Calculated properties

| Crystal | Space group | System | Theory | Remark | m_e* [m_0] |
|---|---|---|---|---|---|
| ordered Mg₁.₅Zn₀.₅TiSiO₆ | P1, #1 | - | PBEsol | doubtful | 3.52 |
| SrAsH | R3m, #160 | (0001) plane strained biaxially by +1.5% | vdW-DF-cx | - | 0.35 |
| Sr3WO6 | C2/m | - | LAK | - | 1.00 |
| rhombohedral perovskite lanthanum aluminium oxide | - | - | HSE06 | - | 0.61 |
| C₁₆H₁₁ClO | P1, #1 | (001) plane strained biaxially by -0.5% | r2SCAN+D3(BJ)-ATM | doubtful | 5.99 |
| C₅H₈Se₃ | C2/c, #15 | - | rVV10 | - | 1.90 |
| Nb2Sn3S10 | C2/m | +1.5% shear strain between [010] and [100] | HSE06+D3(BJ) | - | 1.06 |
| SO2 | Aea2 | at 0.5 GPa | TM | - | 2.73 |
| MgTa₂O₆ (magnesium ditantalate) | P4₂/mnm, #136 | uniaxially strained by -3% along [110] | HSE06 | - | 1.33 |
| Au2SiO3 | P21/m | - | rev-vdW-DF2 | - | 1.07 |
| Mg₂CdSe₂Te | Cmc2₁, #36 | - | HSE06 | - | 0.18 |
| SrZrTi2O7 | C2 | on the lattice of CaZrTi2O7 | PBEsol | doubtful | 2.48 |